Calculated properties

1. Y2MgAg3 (P-3m1): r2SCAN phonon-limited resistivity at 300 K 56.0 μΩ cm
2. AcPd2Sn2 (Fddd): r2SCAN spin polarisation of the current, negative for the minority spin 0.00 %, lowest plasma frequency of any direction 3.45 eV, highest plasma frequency of any direction 3.92 eV, resistivity times mean free path 20.2 10⁻¹⁶ Ω m², resistivity times mean free path, along the best axis 18.0 10⁻¹⁶ Ω m², resistivity times mean free path, along the worst axis 23.5 10⁻¹⁶ Ω m²
3. Fe2O2(TeO3) (P21/c): r2SCAN+U density 5.25 g/cm³, energy above competing phases 1 meV/atom
4. Ti4Zn2O (Fd-3m): r2SCAN bulk modulus 151 GPa
5. PbCuAsS3 (Pmn21): r2SCAN+rVV10 shear modulus 19 GPa, Young's modulus 48 GPa
6. alpha-Tb2S3: HSE06, without spin-orbit coupling (remark: 4f levels left out) calculated band gap in the photodiode 1.15 eV
7. SrSnGeO5 (C2/c): HSE06 calculated least direct gap 4.42 eV, calculated band gap with spin-orbit coupling 4.35 eV, density 5.49 g/cm³, energy above competing phases -17 meV/atom
8. GeSiTe3 (P-31m): r2SCAN+rVV10 free path beyond which half of the heat is carried at 300 K by the Boltzmann equation in r2SCAN 30.8 nm, share of the heat-carrying phonons' scattering that is by four-phonon collisions at 300 K by the Boltzmann equation in r2SCAN 6.7 %
9. Ag2MgGeSe4 (I-4): TASK calculated excess of the least direct gap over the band gap in TASK 0.00 eV
10. copper cadmium vanadium oxide CuCdVO4 (Cmcm): AMSET without the carriers' screening of phonons (r2SCAN's bands fitted to HSE06's, with spin-orbit coupling) share of polar phonons in the pure crystal's scattering of electrons at 300 K 94 %, ratio of the best axis's peak power factor with electrons at 300 K by AMSET to the worst axis's at that doping 5.4, peak power factor with electrons at 300 K by AMSET along the best axis 4.3 μW/(cm K²), conductivity with 10¹⁹ electrons per cm³ at 300 K by AMSET 1 S/cm, mobility with 10¹⁹ electrons per cm³ at 300 K by AMSET 1 cm²/(V s)
11. tantalum nickel selenide Ta2Ni3Se8 (Pbam): HSE06 calculated least direct gap 1.07 eV
12. UFe2Si2 (I4/mmm): r2SCAN mean ε2 of the transitions between bands from 800 to 2500 nm 32.2, mean absorption of a small sphere in water from 700 to 1350 nm 5.9 μm² per μm³, mean absorption of a small sphere in water from 400 to 700 nm 16.9 μm² per μm³